Crystal  Case  Theory  Remark  Result
a-InGaZnO4 with OH coverage of 6.9 nm⁻²  F atom (in F4Mo; bonded to Mo, and to Ga of the surface) of the adsorbed product of the step O-H* + O-MoF5* → (O)2MoF4* + HF (earlier: MoF6 binds at O-H and loses F as HF), areal coverage of 0.86 per square nanometer  PBEsol ΔSCF on r2SCAN+rVV10 geometries  its lab check passed, but had no case like this; one small patch, and a learned potential made the glass; the surface is metastable, as it has a lower form; the product may have lower forms  core-level F 1s binding energy (from the vacuum level of the adsorbate-free surface, calibrated to one measured line) 690.24 eV
bare monoclinic HfO2(001)  F atom (in C5HF6O2; bonded to C; F-C 1.35 Å; one of 3 alike) of reacted hexafluoroacetylacetone (enol) (split into C5HF6O2 (on Hf and O) and H (on O)), coverage 0.95 per nm²  HSE06 ΔSCF on r2SCAN+rVV10 geometries  its lab check passed, but had no case like this; the surface is metastable, as it has a lower form; other products may be lower  core-level F 1s binding energy (from the vacuum level of the adsorbate-free surface, calibrated to one measured line) 692.65 eV
(100) surface of Si0.5Ge0.5 with each dimer capped by OH at silicon and H at germanium, the groups alternating sides along the row  F atom (bonded to Si of the surface) of reacted XeF2 (split into Xe (with no bond to the surface), F (on Ge) and F (on Si)), areal coverage of 0.82 per square nanometer  r2SCAN ΔSCF on r2SCAN+rVV10 geometries  its lab check passed, but had no case like this; one random arrangement of the alloy; other products may be lower  core-level F 1s binding energy (from the vacuum level of the adsorbate-free surface, calibrated to one measured line) 690.27 eV
HfO2 (monoclinic, (010) orientation) between TiN(001) electrode layers  added F atom (bonded to 5 Ti at 2.18 to 2.37 Å; 2.3 Å into the electrode from the electrode's outer plane) at interstitial F (2.3 Å into the electrode from the electrode's outer plane) in a stack  r2SCAN ΔSCF  atoms' shifts narrowly missed their lab check; one small model of the interface; the stack has a lower, rebuilt form; includes a wider rearrangement of the stack; atoms move off their sites  core-level F 1s binding energy (from the Fermi level, calibrated to one measured line) 686.58 eV
hydroxylated α-Al2O3(0001) slab carrying 15.3 bridging OH groups per square nanometer of surface  F atom (in a molecule with no bond to the surface; bonded to Cl) of intact adsorbed ClF3, areal coverage of 0.73 per square nanometer  PBEsol ΔSCF on r2SCAN+rVV10 geometries  its lab check passed, but had no case like this; less sure, as electrons probably drifted into a level that the hole pulls down; a charge-transfer final state, so the main line may lie higher  core-level F 1s binding energy (from the vacuum level of the adsorbate-free surface, calibrated to one measured line) 689.46 eV
CH3-terminated Si(111) (one CH3 per surface Si atom)  F atom (bonded to Si of the surface) of reacted ClF3 (split into ClF (with no bond to the surface), CH3F (with CH3 from the slab, with no bond to the surface) and F (on Si)), areal coverage of 0.87 per square nanometer  r2SCAN ΔSCF on r2SCAN+rVV10 geometries  other products may be lower  core-level F 1s binding energy (from the vacuum level of the adsorbate-free surface, calibrated to one measured line) 689.58 eV
AlN(0001) slab with three F adatoms per four first-layer Al atoms  surface F atom (bonded to Al; accepting an H bond from Br; 0.1 Å below the adsorbate-free surface's top heavy atom) beside intact adsorbed HBr, areal coverage of 1.00 per square nanometer  HSE06 ΔSCF on r2SCAN+rVV10 geometries  its lab check passed, but had no case like this; the slab has an unscreened polarization field; the slab's own field lowers the top's lines by roughly 0.55 eV against the substrate's; at best metastable, as a reacted form is lower; a bond of the surface opens  core-level F 1s binding energy (from the vacuum level of the adsorbate-free surface, calibrated to one measured line) 691.30 eV
bare Cu(111)  F atom (bonded to C; one of 3 alike) of intact adsorbed CF3I, coverage 1.14 per nm²  PBEsol ΔSCF on r2SCAN+rVV10 geometries  its lab check passed, but had no case like this; a charge-transfer final state, so the main line may lie higher  core-level F 1s binding energy (from the Fermi level, calibrated to one measured line) 687.56 eV
Al2O3/GaN(0001) stack  added F atom (bonded to 1 Ga at 1.92 Å and 1 Al at 1.97 Å with an angle of 92°; 0.2 Å into the amorphous Al2O3 from the interface at the Ga face (0001) of GaN) at an N vacancy with added 2 F (charge +1; 1.1 Å into the GaN from the interface at the Ga face (0001) of GaN) in a stack  HSE06 ΔSCF  atoms' shifts narrowly missed their lab check; one small model of the interface; the glass has partly ordered; includes a wider rearrangement of the stack  core-level F 1s binding energy (from the valence band maximum of GaN, calibrated to one measured line) 684.10 eV
bare Mo(110)  F atom (bonded to Ta, and to Mo of the surface; one of 3 alike) of intact adsorbed TaF5, coverage 0.89 per nm²  PBEsol ΔSCF on r2SCAN+rVV10 geometries  its lab check passed, but had no case like this; partly dissociated, with a bond stretched by over 18%  core-level F 1s binding energy (from the Fermi level, calibrated to one measured line) 684.98 eV
bare TiO2 anatase (101) surface  F atom (bonded to Xe) of intact adsorbed XeF2, areal coverage of 0.86 per square nanometer  r2SCAN ΔSCF on r2SCAN+rVV10 geometries  its lab check passed, but had no case like this; at best metastable, as a reacted form is lower; less sure, as electrons probably drifted into a level that the hole pulls down  core-level F 1s binding energy (from the vacuum level of the adsorbate-free surface, calibrated to one measured line) 690.94 eV
hydroxylated monoclinic ZrO2(-111) surface (4.5 bridging OH/nm²)  F atom (bonded to C, and to Zr of the surface) of intact adsorbed octafluorocyclobutane, areal coverage of 0.75 per square nanometer  r2SCAN ΔSCF on r2SCAN+rVV10 geometries  its lab check passed, but had no case like this  core-level F 1s binding energy (from the vacuum level of the adsorbate-free surface, calibrated to one measured line) 693.95 eV
fluorinated wurtzite-phase ZnO(10-10) carrying 11.9 F/nm²  surface F atom (bonded to Zn; 2.4 Å below the adsorbate-free surface's top heavy atom) beside reacted SiCl4 (split into Cl3Si (on O) and Cl (on Zn)), areal coverage of 0.75 per square nanometer  PBEsol ΔSCF on r2SCAN+rVV10 geometries  its lab check passed, but had no case like this; the surface is metastable, as it has a lower form; other products may be lower  core-level F 1s binding energy (from the vacuum level of the adsorbate-free surface, calibrated to one measured line) 690.68 eV
β-Si3N4(0001) surface with 6.0 F and 6.0 NH per nm²  surface F atom (bonded to Si, and to Al of the adsorbate; level with the adsorbate-free surface's top heavy atom) beside intact adsorbed AlCl3, areal coverage of 0.67 per square nanometer  r2SCAN ΔSCF on r2SCAN+rVV10 geometries  its lab check passed, but had no case like this  core-level F 1s binding energy (from the vacuum level of the adsorbate-free surface, calibrated to one measured line) 693.50 eV
bare Ta(110)  F atom (bonded to 3 Ta of the surface; one of 2 alike) of reacted XeF2 (split into Xe (with no bond to the surface) and 2 × F (on Ta)), coverage 0.81 per nm²  RPBE ΔSCF on r2SCAN+rVV10 geometries  its lab check passed, but had no case like this; other products may be lower  core-level F 1s binding energy (from the Fermi level, calibrated to one measured line) 685.33 eV
bare (111)-oriented iridium surface  F atom (in F5W; bonded to W; F-W 1.89 Å) of the adsorbed product of the step WF6 → WF5* + F*, areal coverage of 0.98 per square nanometer  r2SCAN ΔSCF on r2SCAN+rVV10 geometries  its lab check passed, but had no case like this; the product may have lower forms; a charge-transfer final state, so the main line may lie higher  core-level F 1s binding energy (from the Fermi level, calibrated to one measured line) 683.14 eV
Ge(100)-(2×1), with one OH and one H on each dimer, and every OH on the same side of the row  F atom (bonded to Ge of the surface; one of 2 alike) of reacted F2 (split into 2 × F (on Ge)), coverage 0.78 per nm²  PBEsol ΔSCF on r2SCAN+rVV10 geometries  other products may be lower  core-level F 1s binding energy (from the vacuum level of the adsorbate-free surface, calibrated to one measured line) 689.10 eV
clean C54-TiSi2(001) slab  F atom (in CF; bonded to C) of reacted CF2 (split into CF (on Si and Ti) and F (on Ti)), areal coverage of 0.64 per square nanometer  r2SCAN ΔSCF on r2SCAN+rVV10 geometries  its lab check passed, but had no case like this; the thin slab distorts; the surface is metastable, as it has a lower form; other products may be lower  core-level F 1s binding energy (from the Fermi level, calibrated to one measured line) 685.46 eV
HfO2/SiO2/strained-Si0.75Ge0.25(001) stack (Si in-plane lattice parameter)  added F atom (bonded to 1 Si at 1.60 Å; 0.4 Å into the amorphous SiO2 from the Si0.75Ge0.25/SiO2 interface at the channel's upper face) at a Si dangling bond (backed by one Ge, one O and one Si) with added F (charge 0; 0.2 Å into the Si0.75Ge0.25 from the Si0.75Ge0.25/SiO2 interface at the channel's upper face) in a stack  r2SCAN ΔSCF on HSE06 geometries  atoms' shifts narrowly missed their lab check; one small model of the interface; the alloy is an ordered stand-in  core-level F 1s binding energy (from the valence band maximum of Si0.75Ge0.25, calibrated to one measured line) 685.72 eV
bare β-Ga2O3(010)  F atom (in F5W; bonded to W, and to Ga of the surface; F-W 2.06 Å, F-surface Ga 1.90 Å) of reacted WF6 (split into F5W (on Ga and O) and F (on Ga)), coverage 0.73 per nm²  PBEsol ΔSCF on r2SCAN+rVV10 geometries  its lab check passed, but had no case like this; the surface is metastable, as it has a lower form; other products may be lower  core-level F 1s binding energy (from the vacuum level of the adsorbate-free surface, calibrated to one measured line) 691.29 eV